First-principles data

Crystal	System	Functional	Remark	Stable charge state at the a-InGaZnO4 VBM [e]	Most stable charge state when E_F lies at the CBM of a-InGaZnO4 [e]
an O vacancy with added N near the interface of amorphous SiO2 on amorphous InGaZnO4 (model 2)	0.5 Å into the amorphous InGaZnO4 from interface 1	r²SCAN	one site in one model; shallow levels aren't counted; a charge that is stable in HSE06 wasn't tried in r2SCAN	0.00	-1